1. praseodymium iron antimonide (Pr6Fe13Sb) (I4/mcm): r²SCAN (remark: 4f levels left out) theoretical VBM–CBM gap 0.00 eV
2. Sc-Ti-Pd compound ScTi3Pd12 (P4/mmm): r²SCAN mean atoms-in-molecules (AIM) basin volume for Sc 9.9 Å3, mean atoms-in-molecules (AIM) basin volume for Ti 9.6 Å3, mean atoms-in-molecules (AIM) basin volume for Pd 16.7 Å3
3. Sr-Au-Ga compound Sr2Au7Ga2 (C2/m): r²SCAN ΔH_f -0.49 eV per atom
4. LaCoZn (C2/m): r²SCAN density of electronic states at ε_F 0.69 per eV per atom
5. cesium hafnium selenide (Cs2HfSe3) (Cmcm): r2SCAN+rVV10 m_e* along c 0.23 mₑ, electron effective mass m_e* along the a direction 2.6 mₑ, electron m* (∥ b) 11 mₑ
6. rubidium tantalum sulfide (Rb3TaS4) (Pnma): r2SCAN+rVV10 DOS effective mass m_d* of the conduction band 2.7 mₑ, conduction band effective density of states N_c at 300 K 1.1e+20 cm^-3, energy difference between the first and second conduction bands 0.02 eV, hole effective mass 3.5 mₑ, m*_DOS,h 3.2 mₑ, 300 K effective density of valence-band states N_V 1.4e+20 cm^-3
7. ordered Hf0.5Zr0.5Ga3 (P4/mmm): r²SCAN density of electronic states at ε_F 0.40 per eV per atom
8. Cs2LiPuAt6 (Fm-3m): r2SCAN+rVV10 absolute value of the spin moment μ_S at the Pu site (SOC included) 4.84 μB, total spin moment M_spin with spin–orbit coupling (SOC) 4.93 μB per formula unit